orthorhombic distrontium silicide (010), 5.2 Å slab | PET-OMAD-S (machine-learned potential) | surface energy: 0.42 J/m2
Mn2GaSi (Pmn21), (100) surface, 5.8 Å film | PBE | surface energy: 1.27 J/m2
GeSb2Se4 (R3m), ultrathin sheet, layer count 1 | r²SCAN+rVV10 | calculated band gap: 0.26 eV
GeSiC2 (P3m1), neutral vacant carbon site (VC) (next to 4 Ge), 32-atom supercell at -1% (0001) epitaxial strain | r2SCAN (remark: doubtful) | net spin moment of the cell: 0.438 μB | largest spin moment on one atom: 0.138 μB
tungsten molybdenum silicide (WMo2Si6) (C222) | PBE | lattice constant a: 4.617 Å | lattice constant b: 7.990 Å | lattice constant c: 6.620 Å | density: 7.401 g/cm³ | mean distance to the nearest neighbour: 2.569 Å | shortest distance between two atoms: 2.559 Å
lanthanum copper antimonide (LaCuSb2) (P4/nmm), (100) facet, 8.8 Å slab | PBE | surface energy: 0.75 J/m2
MoW3S5Se3 (Pm) | GFN1-xTB (tight binding) (remark: doubtful: it relaxed to a cell whose proportions differ from the given one's by over 8%) | calculated widest gap near the Fermi level: 1.488 eV | calculated gap between filled and empty levels: 1.488 eV
Nb6BiSb (Pm-3), neutral Nb vacancy, 32-atom cell, from the pure elements | PET-OMat-S (machine-learned potential) | defect formation energy: 1.77 eV